formula	system	functional	N-N distance in the transition state (breaking bond) [Å]	magnitude of the transition state's imaginary frequency (rigid slab) [cm-1]	net Bader charge on the adsorbate in the transition state [e]	zero-point correction to the forward barrier [eV]
the reaction N2H4* → 2 NH2* on Mo(110) precovered with 3.6 PF3 per nm²	1.12 nm² cell	rev-vdW-DF2	1.85	538	-0.11	-0.12